DFT results

Task: estimate the v2-sregTM result for the (10-10) surface of CsVMo2O8 in P-3m1 (14.7 Å film).
Answer: net spin moment 0.17 μ_B/atom

Q: What does r2SCAN+D3(BJ) give for Ba2Ca7 in P-31m?
A: The density of states within about 0.2 eV of the Fermi energy is 1.260 states/eV per atom.

Q: What does DFT-PBEsol give for the (0001) surface of La4Zn2In in R-3m (8.4 Å film)?
A: The computed band gap is 0.00 eV.

Q: What does DFT-PBEsol give for CdZn5Se4S2 in P31m?
A: The conduction-band effective mass is 0.11 m_e.

Task: estimate the OFR2 result for Al2GeO5 in Pnnm (remark: doubtful: it includes the strain energy of another functional's geometry).
Answer: formation energy from the elements -2.55 eV atom⁻¹

Q: What does mBEEF give for a (010)-oriented surface of Hg3Se2Te in Cc (13.3 Å thick layer)?
A: The electron affinity (EA) is 5.01 eV.

Task: estimate the DFT (r2SCAN) result for the neutral V_Bi defect (site 2 of 2) in ordered Rb1.5K0.5NaBi in P3m1 (relative to the pure elements, supercell of 32 atoms) (remark: doubtful).
Answer: formation energy 3.01 eV

Q: What does hybrid DFT (HSE06) give for SrGeF6 in R-3m?
A: The length of lattice vector a is 7.156 Å, the lattice parameter c is 6.875 Å, the volumetric mass density is 4.481 g cm⁻³, the mean nearest-neighbor separation is 1.912 Å and the shortest nearest-neighbor distance is 1.800 Å.

Task: estimate the hybrid DFT (HSE06) result for a (010)-oriented surface of SrYAgSTe2 in Cmcm (14.3 Å thick layer).
Answer: electron affinity (EA) 2.20 eV

Q: What does HSE12 give for Ta6Mo3W2Co in Immm?
A: The density of states within about 0.4 eV of the Fermi energy is 0.445 states/eV per atom and the mixing enthalpy with respect to Immm Ta6Mo5Co and Immm Ta6W5Co is 9.093 meV per atom.

Task: estimate the DFT-PBEsol result for a (10-10)-oriented surface of WCo5 in P-62m (7.5 Å thick layer).
Answer: density of states within about 0.2 eV of the Fermi energy 1.341 states/eV per atom, spin polarisation of the electronic states near the Fermi level -49.58 % and maximum local spin moment 1.446 μ_B

Task: estimate the hybrid DFT (HSE06) result for a (100)-oriented surface of Ti2Al5 in C2/m (5.7 Å thick layer).
Answer: density of states within about 0.2 eV of the Fermi energy 0.600 states/eV per atom